{"compound": "the reaction Ru(CH2CHCHCH2)(PhEt)* → Ru(CH2CHCHCH2)* + PhEt* on Ru(0001) precovered with 7.5 H per nm²", "system": "1.59 nm² cell, PhEt: ethylbenzene", "method": "harmonic transition-state theory on RPBE//rev-vdW-DF2", "remark": "may be too fast, as any rise to the separated fragments isn't counted", "log10(reaction probability per collision from the gas) at 300 °C, site blocking by the layer ignored": -1.8}
{"compound": "bond cleavage in CH3CH2I* to yield C2H5* and I* on Mo(110) with an acetylacetonate adlayer of 2.3 ligands nm⁻²", "system": "1.75 nm² cell, acac: acetylacetonate", "method": "harmonic transition-state theory on RPBE//rev-vdW-DF2", "remark": "the layer has a lower arrangement that the search missed; any barrier to entering the layer is left out", "log10(reaction probability per collision from the gas) at 300 °C, site blocking by the layer ignored": -15.1}